Calculated properties

CuB2O4 [I-42d] was studied in r2SCAN, where its width of the fully spin-polarized energy window below the VBM equals 0.34 eV and its conduction band edge splitting ΔE_c between spin channels equals 0.01 eV.
Within r2SCAN, K2BiF8 [C2/m] is found to have a width of the fully spin-polarized energy window below the VBM of 0.47 eV and a conduction band edge splitting ΔE_c between spin channels of 0.07 eV.
Ni2CoV3(PO4)6 [P1] was studied in r2SCAN+U, where its width of the fully spin-polarized energy window below the VBM equals 0.59 eV and its conduction band edge splitting ΔE_c between spin channels equals 0.00 eV.
Tl2VI4Br2 [C2/m] was studied in r2SCAN+U+rVV10, where its width of the fully spin-polarized energy window below the VBM equals 0.04 eV and its conduction band edge splitting ΔE_c between spin channels equals 1.22 eV.